Calculated properties

Cs$_{2}$SrCl$_{4}$ (space group I4/mmm, No. 139) | HSE06 hybrid DFT | theoretical minimum direct energy gap 6.32 eV